{"compound": "Co2HfGe", "space_group": "Fm-3m", "system": "compare: mixture", "method": "DFT-LDA", "calculated band gap in LDA [eV]": 0.00}
{"compound": "Gd₂Al₂Si₃O₁₂", "space_group": "No. 142", "method": "r²SCAN", "calculated band gap [eV]": 4.37}
{"compound": "K3Y3AgMg4GaSe3S9", "space_group": "P3", "method": "r²SCAN", "bulk modulus [GPa]": 50}
{"compound": "Lu₁₅MgTi₇VO₄₀", "space_group": "No. 1", "method": "r2SCANh", "volume [Å³ per atom]": 13.8}
{"compound": "Zr2GeSiTe2", "space_group": "P-4m2", "method": "GGA-PBEsol", "bulk modulus [GPa]": 72}
{"compound": "MoCr₂C₂", "space_group": "No. 63", "method": "r²SCAN", "density [g/cm³]": 7.21, "energy above competing phases [meV/atom]": 136, "cohesive energy [eV/atom]": 5.50, "states at Fermi level [per eV per atom]": 0.62}
{"compound": "Cs₃AgTe", "space_group": "No. 62", "method": "HSE", "calculated band gap [eV]": 2.09}
{"compound": "Ni₇PtGa₁₆S₃₂", "space_group": "No. 12", "method": "HSE", "calculated band gap [eV]": 0.92}
{"compound": "LiCuSi₂B₁₂", "space_group": "No. 7", "method": "r²SCAN", "volume [Å³ per atom]": 8.8}
{"compound": "paramelaconite (Cu₄O₃)", "system": "(114) slab", "method": "r2SCAN+U+rVV10", "remark": "may be polar", "surface energy [J/m²]": 1.44}
{"compound": "Ba2HfO4", "space_group": "I4/mmm", "system": "face: (0 0 1)", "method": "r²SCAN", "mean surface energy of the equilibrium shape [J/m²]": 0.85, "share of the equilibrium shape on its main form of face [%]": 44, "flatness of the equilibrium shape": 1.6, "elongation of the equilibrium shape": 1, "sphericity of the equilibrium shape": 0.86, "formation energy of a 5 nm particle [eV per atom]": -3.298}
{"compound": "SrAg₄Sb₂", "space_group": "No. 166", "method": "GGA-PBEsol", "density [g/cm³]": 8.06, "states at Fermi level [per eV per atom]": 0.17}
{"compound": "Mg3In2Cl8", "space_group": "P63mc", "method": "HSE", "calculated band gap [eV]": 4.26}
{"compound": "chalcopyrite CuBSe₂", "space_group": "No. 122", "method": "derived from a search for surface states (r2SCAN)", "share of the crystal's semilocal gap that the face keeps [%]": 66}
{"compound": "Ni9Rh2O13", "space_group": "C2/m", "system": "(100) surface, slab: large", "method": "r²SCAN", "adsorption energy of H2O by r2SCAN [eV]": -1.15, "adsorption energy of NH3 by r2SCAN [eV]": -1.60, "adsorption energy of H2O less that of NH3 by r2SCAN [eV]": 0.45}
{"compound": "Zn3BeS4", "space_group": "I-42m", "method": "HSEsol", "calculated band gap [eV]": 3.95}
{"compound": "LiSc₁₂(NH)(NH₂)₅F₃₀", "space_group": "No. 1", "method": "r²SCAN", "bulk modulus [GPa]": 27}
{"compound": "AgZnBeAlTe4", "space_group": "I-4", "method": "r2SCAN+rVV10", "bulk modulus [GPa]": 54}
{"compound": "Mn₄NiBi₂", "space_group": "No. 140", "method": "r²SCAN", "formation energy [eV per atom]": -0.10}
{"compound": "GaSbO₄", "space_group": "No. 18", "method": "HSE", "calculated least direct gap [eV]": 3.41}
{"compound": "Y₂SiO₄Te", "space_group": "No. 57", "method": "G0W0 from r2SCAN (with r2SCAN's spin-orbit coupling added)", "calculated least direct gap by G0W0 with spin-orbit coupling [eV]": 3.42, "calculated excess of the least direct gap over the band gap by G0W0 with spin-orbit coupling [eV]": 0.02}
{"compound": "In₃Hf₆N₄", "space_group": "No. 187", "method": "r²SCAN", "Young's modulus [GPa]": 229}
{"compound": "(100) Zn₃AsTe₂ surface", "space_group": "No. 36", "method": "r²SCAN", "surface energy [J/m²]": 0.33}
{"compound": "Ni₅Fe₄Te₄", "space_group": "No. 87", "method": "r²SCAN", "largest atomic moment [μB]": 3.08, "magnetisation [T]": 0.00, "size of the spin polarisation at Fermi level [%]": 0.00, "lead of parallel spins over the best other order [meV per magnetic atom]": -35}
{"compound": "AgF₃", "space_group": "No. 15", "method": "r²SCAN", "bulk modulus [GPa]": 24}
{"compound": "Co2P", "space_group": "Pnma", "method": "r²SCAN", "calculated band gap [eV]": 0.00}
{"compound": "Ca₂CdO₃", "space_group": "No. 63", "method": "HSE", "calculated least direct gap [eV]": 3.59, "calculated band gap with spin-orbit coupling [eV]": 3.06}
{"compound": "NaSc₆RuI₁₂", "space_group": "No. 146", "method": "r2SCAN+rVV10", "volume [Å³ per atom]": 35.7}
{"compound": "SrTiF₆", "space_group": "No. 132", "system": "ion: Mn2+, site: Sr", "method": "r2SCAN+U, scaled to measurement", "energy of Mn²⁺'s emission from r2SCAN+U [eV]": 2.54}
{"compound": "Fe₂OsRh", "space_group": "No. 225", "method": "r²SCAN", "density [g/cm³]": 12.79, "energy above competing phases [meV/atom]": 126, "cohesive energy [eV/atom]": 5.72, "states at Fermi level [per eV per atom]": 0.46}
{"compound": "Be₂Sc₂Al₄O₁₁", "space_group": "No. 15", "method": "r²SCAN", "formation energy [eV per atom]": -3.26}
{"compound": "CdSbP", "space_group": "No. 5", "method": "r2SCAN+rVV10", "volume [Å³ per atom]": 26.3}